First-principles data

* Tl4SeI2 (Cmce): r²SCAN+rVV10 net magnetic moment 0.0 μB/atom
* Ti4BeBi2 (I4/mcm): r2SCAN (remark: the magnetic order is undecided) net magnetic moment 0.5 μB/atom
* RbNiAs (P4/nmm): r2SCAN net magnetic moment 0.0 μB/atom
* Tl4HfTe4 (R-3): r²SCAN+rVV10 net magnetic moment 0.0 μB/atom